Simulation summary

orthorhombic RuBC in Amm2, no. 38 by r²SCAN (remark: doubtful: the cell and its end members may not have kept one structure) => energy relative to the composition-weighted average of RuB$_{2}$ and RuC$_{2}$ in their Pmmn forms 87.87 meV/atom